Simulation summary

r2SCAN meta-GGA predicts that BaTi2AlO6 (Cm) has a magnetic moment of 0.1 μB/atom.
rev-vdW-DF2 predicts that Zr2STe3 (Pm) has a volume of 28 Å³/atom.